Simulation summary

antipolar orthorhombic (Pbca) ZrO2 with Al on 6.25% of the cation sites and compensating vacancies on 1.56% of the O sites (clamped to the polar phase's (001) plane at -1% biaxial strain, in its own lowest orientation, one quasi-random Zr30Al2O63 cell) was studied in r²SCAN+rVV10, where its volume per cation site equals 33.10 Å³ and its mean in-plane stress (positive if tensile) equals -2.3 GPa.
Within r²SCAN+rVV10, Zr-doped rocksalt AlN with Zr on 12.5% of cation sites and charge-compensating cation vacancies on 4.17% (fully relaxed Al40Zr6N48 supercell, one special quasi-random structure) is found to have a volume per cation site of 17.69 Å³.
Within r²SCAN+rVV10, Hf0.5Zr0.5O2 + 6.25 at.% Ge (cation basis), orthorhombic Pbca, antipolar (-1% biaxial strain relative to the polar phase's (001) plane, lowest-energy orientation for this phase, one Hf15Zr15Ge2O64 SQS cell) is found to have a volume per cation site of 32.83 Å³ and a mean in-plane stress (positive if tensile) of -0.9 GPa.
Hf,C-codoped wurtzite AlN with 4.17% of the cation sites occupied by Hf and 4.17% of the anion sites by C (fully relaxed Al46Hf2C2N46 supercell, one special quasi-random structure) was studied in r²SCAN+rVV10, where its volume per cation site equals 21.17 Å³, its c/a ratio equals 1.580 and its mean internal parameter u equals 0.3863.
wurtzite GaN with Lu on 16.7% of the cation sites ((0001) film at +3% biaxial strain, one quasi-random Ga40Lu8N48 cell, uniform polarization reversal through the layered hexagonal structure) was studied in r²SCAN+rVV10, where its volume per cation site (at the transition state) equals 23.36 Å³, its c/a ratio (at the transition state) equals 1.418 and its calculated band gap (at the transition state) equals 1.69 eV.
non-polar orthorhombic (Pbcn) Hf0.5Zr0.5O2 with Sc on 6.25% of the cation sites and compensating vacancies on 1.56% of the O sites (clamped to the polar phase's (001) plane at -3% biaxial strain, in its own lowest orientation, one quasi-random Hf15Zr15Sc2O63 cell) was studied in r²SCAN+rVV10, where its volume per cation site equals 35.83 Å³ and its mean in-plane stress (positive if tensile) equals -7.0 GPa.
Within r²SCAN+rVV10, cubic zinc-blende Al0.67Sc0.33N with 8.33% of the cations substituted by La (fully relaxed Al28Sc16La4N48 supercell, one special quasi-random structure) is found to have a volume per cation site of 24.71 Å³.
Gd–Ce co-doped polar o-phase Hf0.5Zr0.5O2 (Pca2_1) with Gd on 6.25% and Ce on 3.12% of cation sites, compensated by vacancies on 1.56% of O sites (zero pressure, single Zr15Hf14Gd2CeO63 SQS realization, uniform (no nucleation or domain walls) switching via Pbcm with through-plane O displacement past the cations) was studied in r²SCAN+rVV10 (remark: 4f levels left out), where its volume per cation site (at the transition state) equals 33.58 Å³ and its calculated band gap (at the transition state) equals 1.97 eV.
Within r²SCAN+rVV10, tetragonal (P42/nmc) Hf0.75Zr0.25O2:Sc with Sc at a cation-site fraction of 6.25% and compensating V_O at an O-site fraction of 1.56% (fully relaxed Hf23Zr7Sc2O63 supercell, one special quasi-random structure) is found to have a volume per cation site of 32.92 Å³.
layered hexagonal (held flat) AlN with Zn on 4.17% of the cation sites and Ti on 4.17% of the cation sites (stress-free, one quasi-random Al44Zn2Ti2N48 cell) was studied in r²SCAN+rVV10, where its volume per cation site equals 19.66 Å³ and its c/a ratio equals 1.261.
the polar Pca2₁ phase of ZrO2 with 3.12 cat.% Ba and compensating vacancies on 1.56% of O sites (Zr31BaO63 SQS (one configuration), (001) film strained biaxially by -1%, collective polarization reversal with role reversal of polar and spacer layers) was studied in r²SCAN+rVV10, where its volume per cation site (at the transition state) equals 33.87 Å³ and its calculated band gap (at the transition state) equals 4.26 eV.
In-doped wurtzite GaN with In on 25% of cation sites (fully relaxed, one Ga36In12N48 SQS, lowest unconstrained polarization switching pathway found for 48 f.u.) was studied in r²SCAN+rVV10, where its volume per cation site (at the transition state) equals 25.06 Å³, its c/a ratio (at the transition state) equals 1.635 and its calculated band gap (at the transition state) equals 1.45 eV.
Within r²SCAN+rVV10, cation-deficient wurtzite Al0.75Sc0.25N with 2.08% of cation sites vacant to compensate Si on 6.25% of cation sites ((0001) thin film under -1% biaxial strain, one quasirandom Al32Sc12Si3N48 supercell) is found to have a volume per cation site of 22.07 Å³, a c/a ratio of 1.585, a mean internal parameter u of 0.3886 and a mean in-plane stress (positive if tensile) of -3.7 GPa.
ZrO2 (Pca2₁) doped with Ce at 6.25% of the cation sublattice (Zr30Ce2O64 SQS (one configuration), (111) film strained biaxially by +3%, collective polarization reversal with role reversal of polar and spacer layers) was studied in r²SCAN+rVV10, where its volume per cation site (at the transition state) equals 35.32 Å³ and its calculated band gap (at the transition state) equals 2.46 eV.
polar Pca2₁ HfO2 with cation-site fractions of 12.5% Gd and 12.5% Ta (fully relaxed, one Hf24Gd4Ta4O64 SQS, uniform switching through the tetragonal P4_2/nmc structure) was studied in r²SCAN+rVV10 (remark: 4f levels left out), where its volume per cation site (at the transition state) equals 33.89 Å³ and its calculated band gap (at the transition state) equals 4.30 eV.
Within r²SCAN+rVV10, polar orthorhombic (Pca21) ZrO2 with uncompensated vacancies on 4.69% of the O sites (stress-free, Zr32O61 cell) is found to have a volume per cation site of 33.70 Å³ and a mean polar displacement of the anions from their fluorite sites of 0.318 Å.